- pristine MgO(100), C atom (bonded to 2 C and F) of intact adsorbed hexafluorobutadiene, coverage 0.71 per nm²: HSE06 ΔSCF on r²SCAN+rVV10 geometries (remark: not checked against measurements; at best metastable, as a reacted form is lower) core-level C 1s binding-energy shift (relative to C bonded to 2 C and F in gaseous C4F6) -2.66 eV
- cubic diamond (C), substitutional S atom adjacent to a substitutional Mg atom, charge -2, atom: C with 2 C at 1.42 Å, 1 Mg at 1.81 Å and 1 S at 1.83 Å, 1.8 Å from the defect: PBEsol ΔSCF on r²SCAN geometries (remark: such values missed their lab check; one k-point can split like atoms by about 0.3 eV) core-level C 1s binding-energy shift (relative to the perfect crystal) -6.00 eV
- bare Rh(111) surface, C atom (bonded to O and Co, and to Rh of the surface; one of 4 alike) of intact adsorbed dicobalt hexacarbonyl tert-butylacetylene, coverage 1.01 per nm²: PBEsol ΔSCF on r²SCAN+rVV10 geometries (remark: not checked against measurements; partly dissociated, with a bond stretched by over 18%; at best metastable, as a reacted form is lower) core-level C 1s binding-energy shift (relative to C bonded to O and Co in gaseous CCTBA, a mean over 6 such atoms, after adding the adsorbate-free surface's work function) -2.40 eV
- bare Pt(111) surface, C atom (in C9H15Pt; bonded to 3 C and Pt) of the adsorbed product of the step Pt(MeCp)Me3 → C9H15Pt* + H* (Pt(MeCp)Me3 dissociates at a C-H bond of the ring's methyl), coverage 0.94 per nm²: PBEsol ΔSCF on r²SCAN+rVV10 geometries (remark: not checked against measurements; the program warned about the relaxation's electronic state; the product may have lower forms) core-level C 1s binding-energy shift (relative to C bonded to 3 C and Pt in gaseous Pt(MeCp)Me3, after adding the adsorbate-free surface's work function) -0.12 eV
- bare Ru(0001), C atom (bonded to H, 2 C and Ru; one of 3 alike) of intact adsorbed (2,4-dimethylpentadienyl)(ethylcyclopentadienyl)ruthenium, coverage 0.99 per nm²: RPBE ΔSCF on r²SCAN+rVV10 geometries (remark: not checked against measurements; partly dissociated, with a bond stretched by over 18%) core-level C 1s binding-energy shift (relative to C bonded to H, 2 C and Ru in gaseous Ru(EtCp)(dmpd), a mean over 3 such atoms, after adding the adsorbate-free surface's work function) -0.36 eV
- surface-hydroxylated m-ZrO2(-111) (4.5 OH_br/nm²), C atom (bonded to 3 H and C; one of 2 alike) of intact adsorbed acetone, coverage 0.75 per nm²: r²SCAN ΔSCF on r²SCAN+rVV10 geometries (remark: not checked against measurements; a bond of the surface opens) core-level C 1s binding-energy shift (relative to C bonded to 3 H and C in gaseous acetone) -1.53 eV, initial-state part of the C 1s shift (relative to C bonded to 3 H and C in gaseous acetone) -0.26 eV, final-state (screening) part of the C 1s shift (relative to C bonded to 3 H and C in gaseous acetone) -1.27 eV
- β-Si3N4(0001) surface with 6.0 F and 6.0 NH per nm², C atom (bonded to 3 H and C; one of 2 alike) of intact adsorbed AlMe2(OiPr), coverage 0.67 per nm²: PBEsol ΔSCF on r²SCAN+rVV10 geometries (remark: not checked against measurements; at best metastable, as a reacted form is lower) core-level C 1s binding-energy shift (relative to C bonded to 3 H and C in gaseous AlMe2(OiPr)) -0.81 eV
- hexagonal La2O3 with a bare (0001) surface, C atom (bonded to 3 F and C; one of 2 alike) of intact adsorbed hexafluoroacetylacetone (enol), coverage 0.83 per nm²: PBEsol ΔSCF on r²SCAN+rVV10 geometries (remark: not checked against measurements; a little less sure, as it converged slowly) core-level C 1s binding-energy shift (relative to C bonded to 3 F and C in gaseous Hhfac, a mean over 2 such atoms) -2.18 eV
- hydroxylated α-Al2O3(0001), with 15.3 bridging OH per nm², C atom (bonded to 3 H and N; one of 3 alike) of intact adsorbed AlH3(NMe3), coverage 0.73 per nm²: r²SCAN ΔSCF on r²SCAN+rVV10 geometries (remark: not checked against measurements) core-level C 1s binding-energy shift (relative to C bonded to 3 H and N in gaseous AlH3(NMe3)) -1.26 eV, initial-state part of the C 1s shift (relative to C bonded to 3 H and N in gaseous AlH3(NMe3)) -0.59 eV, final-state (screening) part of the C 1s shift (relative to C bonded to 3 H and N in gaseous AlH3(NMe3)) -0.67 eV
- pristine rutile TiO2(110), C atom (in C2H5Zn; bonded to 2 H, C and Zn) of the adsorbed product of the step ZnEt2 → ZnEt* + Et*, coverage 0.87 per nm²: r²SCAN ΔSCF on r²SCAN+rVV10 geometries (remark: not checked against measurements; the product may have lower forms) core-level C 1s binding-energy shift (relative to C bonded to 2 H, C and Zn in gaseous ZnEt2) -0.03 eV, initial-state part of the C 1s shift (relative to C bonded to 2 H, C and Zn in gaseous ZnEt2) 1.22 eV, final-state (screening) part of the C 1s shift (relative to C bonded to 2 H, C and Zn in gaseous ZnEt2) -1.25 eV
- surface-hydroxylated m-HfO2(001) (7.6 OH_br/nm²), C atom (in CH3AlCl; bonded to 3 H and Al) of the adsorbed product of the step O-H* + AlMe2Cl → O-AlMeCl* + CH4, coverage 0.95 per nm²: PBEsol ΔSCF on r²SCAN+rVV10 geometries (remark: not checked against measurements; the product may have lower forms) core-level C 1s binding-energy shift (relative to C bonded to 3 H and Al in gaseous AlMe2Cl) -1.83 eV
- pristine NiAl(110), C atom (in a molecule with no bond to the surface; bonded to 3 H and N; C-N 1.44 Å; one of 8 alike) of intact adsorbed Ta(NMe2)5, coverage 1.08 per nm²: RPBE ΔSCF on r²SCAN+rVV10 geometries (remark: not checked against measurements) core-level C 1s binding-energy shift (relative to C bonded to 3 H and N in gaseous Ta(NMe2)5, after adding the adsorbate-free surface's work function) -1.18 eV
- hydroxylated (0001) slab of wurtzite ZnO (bridging OH: 5.6 nm⁻²), C atom (in C4H10AlO; bonded to 3 H and Al) of the adsorbed product of the step O-H* + AlMe2(OiPr) → O-AlMe(OiPr)* + CH4, coverage 0.92 per nm²: r²SCAN ΔSCF on r²SCAN+rVV10 geometries (remark: not checked against measurements; the slab has an unscreened polarization field; the product may have lower forms) core-level C 1s binding-energy shift (relative to C bonded to 3 H and Al in gaseous AlMe2(OiPr)) -2.90 eV, initial-state part of the C 1s shift (relative to C bonded to 3 H and Al in gaseous AlMe2(OiPr)) -1.91 eV, final-state (screening) part of the C 1s shift (relative to C bonded to 3 H and Al in gaseous AlMe2(OiPr)) -0.99 eV
- bare W(110) surface, C atom (bonded to 3 C, and to W of the surface) of intact adsorbed Ru(EtCp)2, coverage 0.88 per nm²: PBEsol ΔSCF on r²SCAN+rVV10 geometries (remark: not checked against measurements; partly dissociated, with a bond stretched by over 18%) core-level C 1s binding-energy shift (relative to C bonded to 3 C and Ru in gaseous Ru(EtCp)2, after adding the adsorbate-free surface's work function) -1.19 eV
- (101)-oriented α-cristobalite SiO2 with a single-silanol surface concentration of 4.9 × 10¹⁴ cm⁻², C atom (bonded to 3 H and C; one of 10 alike) of intact adsorbed bis(N,N'-diisopropylacetamidinato)magnesium, coverage 0.61 per nm²: HSE06 ΔSCF on r²SCAN+rVV10 geometries (remark: not checked against measurements; at best metastable, as a reacted form is lower) core-level C 1s binding-energy shift (relative to C bonded to 3 H and C in gaseous Mg(iPr-amd)2, a mean over 10 such atoms) -0.03 eV
- nitrided SiO2 on the polar faces of 4H-SiC, C atom (bonded to 2 H at 1.09 Å and 2 Si at 1.94 to 1.96 Å; bonded to the added H; 1.3 Å into the amorphous SiO2 from the interface at the Si face (0001) of 4H-SiC) at interstitial H (charge +1; 1.5 Å into the amorphous SiO2 from the interface at the Si face (0001) of 4H-SiC) in a stack: r²SCAN ΔSCF on HSE06 geometries (remark: atoms' shifts narrowly missed their lab check; one small model of the interface; includes a wider rearrangement of the stack; atoms move off their sites; includes this model's interface dipole) core-level C 1s binding-energy shift (relative to the mean line inside the 4H-SiC without the defect) 1.02 eV
- AlN(0001) slab with three F adatoms per four first-layer Al atoms, C atom (bonded to 3 H and N; C-N 1.51 Å) of intact adsorbed SiMe3(NMe2), coverage 1.00 per nm²: r²SCAN ΔSCF on r²SCAN+rVV10 geometries (remark: not checked against measurements; the slab has an unscreened polarization field; a bond of the surface opens) core-level C 1s binding-energy shift (relative to C bonded to 3 H and N in gaseous SiMe3(NMe2)) 0.40 eV, initial-state part of the C 1s shift (relative to C bonded to 3 H and N in gaseous SiMe3(NMe2)) 1.83 eV, final-state (screening) part of the C 1s shift (relative to C bonded to 3 H and N in gaseous SiMe3(NMe2)) -1.43 eV
- β-Ga2O3, Ti substituting for Ga adjacent to C substituting for O, charge +1, on the O site with 3 Ga at 1.84 to 1.94 Å and the Ga site with 6 O at 1.94 to 2.07 Å, atom: C with 1 O at 1.56 Å, 2 Ga at 1.96 to 1.97 Å and 1 Ti at 2.04 Å, part of the defect: HSE06 ΔSCF on r²SCAN geometries (remark: such values missed their lab check) core-level C 1s binding-energy shift (relative to interstitial C at charge +4) -8.44 eV
- clean a-InGaZnO4 slab, C atom (bonded to O and Co; C-O 1.16 Å, C-Co 1.72 Å) of intact adsorbed dicobalt hexacarbonyl tert-butylacetylene, coverage 0.86 per nm²: HSE06 ΔSCF on r²SCAN+rVV10 geometries (remark: not checked against measurements; one small patch, and a learned potential made the glass; less sure, as electrons probably drifted into a level that the hole pulls down) core-level C 1s binding-energy shift (relative to C bonded to O and Co in gaseous CCTBA, a mean over 6 such atoms) 0.13 eV
- bare Mo(110) surface, C atom (bonded to 3 H and N; one of 4 alike) of intact adsorbed SiH2(NMe2)2, coverage 0.89 per nm²: PBEsol ΔSCF on r²SCAN+rVV10 geometries (remark: not checked against measurements) core-level C 1s binding-energy shift (relative to C bonded to 3 H and N in gaseous SiH2(NMe2)2, after adding the adsorbate-free surface's work function) -0.77 eV
- dimerized Ge(100) (2×1) fully covered by OH/H pairs, one per dimer, with the OH groups in line along one side of the row, C atom (in C9H24HfN3; bonded to 3 H and N; one of 3 alike) of the adsorbed product of the step O-H* + Hf(NEtMe)4 → O-Hf(NEtMe)3* + HNEtMe, coverage 0.78 per nm²: PBEsol ΔSCF on r²SCAN+rVV10 geometries (remark: not checked against measurements; the product may have lower forms) core-level C 1s binding-energy shift (relative to C bonded to 3 H and N in gaseous Hf(NEtMe)4, a mean over 4 such atoms) -0.35 eV
- amorphous Ta2O5 with 4.7 OH per nm², C atom (in C8H26HfN4; bonded to 3 H and N; C-N 1.46 Å) of reacted Hf(NMe2)4 (turned into C8H26HfN4 (with H2 from the slab, on O)), coverage 0.79 per nm²: HSE06 ΔSCF on r²SCAN+rVV10 geometries (remark: not checked against measurements; one small patch, and a learned potential made the glass; the surface is metastable, as it has a lower form; other products may be lower) core-level C 1s binding-energy shift (relative to C bonded to 3 H and N in gaseous Hf(NMe2)4, a mean over 8 such atoms) -1.09 eV
- bare Ir(111) surface, C atom (bonded to H, 2 C and Ru; C-C 1.50 Å, C-Ru 2.16 Å) of intact adsorbed RuCp2, coverage 0.98 per nm²: RPBE ΔSCF on r²SCAN+rVV10 geometries (remark: not checked against measurements; partly dissociated, with a bond stretched by over 18%; at best metastable, as a reacted form is lower) core-level C 1s binding-energy shift (relative to C bonded to H, 2 C and Ru in gaseous RuCp2, after adding the adsorbate-free surface's work function) -1.08 eV
- Si(100)-(2×1):F with F–Si–Si–F dimers, C atom (in C9H17HfN2; bonded to 3 H and N; one of 4 alike) of reacted HfCp(NMe2)3 (split into C9H17FHfN2 (with F from the slab, with no bond to the surface) and C2H6N (on Si)), coverage 0.85 per nm²: PBEsol ΔSCF on r²SCAN+rVV10 geometries (remark: not checked against measurements; other products may be lower) core-level C 1s binding-energy shift (relative to C bonded to 3 H and N in gaseous HfCp(NMe2)3) 0.44 eV